[r2SCAN+U] ZnMn3O4 (I-42m): cell volume per atom = 12.9 Å^3/atom